Computed values

[PET-OMAD-S (machine-learned potential)] Au3Nb (P4/mmm), Zn_Au center (next to 8 Au and 4 Nb), site fraction 1/24: ΔE_sub = -0.1 eV
[BEEF-vdW] Mo5Ta3 (P4/mmm), vanadium dopant on a Mo site (next to 2 Mo and 6 Ta), site fraction 1/20 (remark: doubtful: it includes the strain energy of another functional's geometry): ΔE_sub = 0.2 eV
[OFR2] Al3Ga2In3As8 (Cm), Zn_Ga center (site 1 of 2), site fraction 1/6 (remark: doubtful: it includes the strain energy of another functional's geometry): ΔE_sub = 0.7 eV
[r²SCAN] CuLa3SiS7 (P6_3), Bi_Si center, site fraction 1/4: ΔE_sub = 3.4 eV